{"formula": "hydroxylated (-111) surface of monoclinic ZrO2 with 4.5 bridging OH groups per nm²", "case": "surface Zr atom (bonded to 6 O, and to O of the adsorbate; 1.3 Å below the adsorbate-free surface's top heavy atom) beside the adsorbed product of the step O-Hf(NEtMe)3* + H2O → O-Hf(NEtMe)2(OH)* + HNEtMe (earlier: Hf(NEtMe)4 binds at O-H and loses NEtMe as HNEtMe), surface coverage 0.75 nm⁻²", "xc": "PBEsol ΔSCF on r²SCAN+rVV10 geometries", "remark": "its lab check passed, but had no case like this; its calibration, in a metal, may not carry over; the product may have lower forms; less sure, as electrons probably drifted into a level that the hole pulls down; less sure for a transition metal in a compound", "binding energy Eb of the zirconium 3d5/2 level with respect to the vacuum level of the surface without adsorbates (calibrated to one measured line) [eV]": 186.05}